DFT results

With harmonic transition-state theory on optB88-vdW//rev-vdW-DF2, we obtain for the reaction Ru(Cp)* + O* → Ru(cyclo[CCHCHCHCH])* + OH* on Ru(0001) (remark: the same calculation in rev-vdW-DF2 missed its lab check on barriers) a log10 of the forward rate constant in s⁻¹ (200 °C, per site at unit coverages) of -6.9, a log10 of the forward rate constant in s⁻¹ (300 °C, per site at unit coverages) of -3.6, a log10 of the forward rate constant in s⁻¹ (400 °C, per site at unit coverages) of -1.3 and a log10 of the backward rate constant in s⁻¹ (300 °C, per site at unit coverages) of 2.9. Calculations on the decomposition of surface-bound CH₃N to surface-bound CH₂N and hydrogen adatom on Mo(321) with harmonic transition-state theory on r2SCAN+rVV10//rev-vdW-DF2 (remark: the same calculation in rev-vdW-DF2 missed its lab check on barriers) yield a log10 of the forward rate constant in s⁻¹ (200 °C) of 8.4, a log10 of the forward rate constant in s⁻¹ (300 °C) of 9.1, a log10 of the forward rate constant in s⁻¹ (400 °C) of 9.5 and a log10 of the backward rate constant in s⁻¹ (300 °C, per site at unit coverages) of 2.6.